| Formula | Case | Method | Remark | Effective CN of Mg | Mean bond length around Mg [Å] | Effective CN of Hf | Mean bond length around Hf [Å] | Effective CN of Zr | Mean bond length around Zr [Å] |
|---|---|---|---|---|---|---|---|---|---|
| Mg-doped tetragonal (P42/nmc) Hf0.75Zr0.25O2 with Mg on 6.25% of cation sites and compensating vacancies on 3.12% of O sites | fully relaxed Hf23Zr7Mg2O62 supercell, one special quasi-random structure | r2SCAN+rVV10 | the tetragonal cell is distorted, and is tetragonal only on average | 5.0 | 2.052 | 6.6 | 2.127 | 7.0 | 2.166 |